bare (110) face of W, one impact of a neutral 75 eV Ar atom, at normal incidence, aiming point 0.1 Å from the highest W atom, line of incidence 0.10 Å from surface W and 1.48 Å from W at a depth of 2.1 Å, substrate at 0 K by RPBE on r2SCAN geometries (remark: not checked against measurements; a longer run might end differently; one trajectory, not a mean) -> net energy change of the relaxed slab plus any departed species at rest, relative to the pristine slab and the free projectile 4.08 eV
Al (Fm-3m), I trapped at a vacancy, vacancies in equilibrium, under 1 bar each of HI and H2, if no compound forms by PBEsol on rescaled r2SCAN geometries (remark: not checked against measurements) -> log10 of the equilibrium concentration of dissolved I in atoms per host atom at 100 °C -38.3, log10 of the equilibrium concentration of dissolved I in atoms per host atom at 400 °C -23.4, log10 of the equilibrium concentration of dissolved I in atoms per host atom at 800 °C -16.4
gaseous NbCl4(OSiMe3), name: tetrachloro(trimethylsiloxo)niobium by ωB97M-V without VV10//ωB97X-D3(BJ) -> electric dipole moment 4.76 D
amorphous InZnO_x (In/Zn = 1/1), O atom (bonded to 1 In and 3 Zn; 3.42 Å from the defect) at an O vacancy (charge 0; the missing O was bonded to 1 In and 2 Zn; nearest metals Zn at 1.7 Å, In at 1.8 Å, Zn at 2.3 Å, Zn at 3.4 Å and Zn at 3.5 Å) by r2SCAN (remark: such values missed their lab check; a learned potential made the glass; the structure isn't a minimum in HSE06) -> ¹⁷O quadrupolar coupling constant C_Q 2.13 MHz, electric field gradient asymmetry parameter 0.21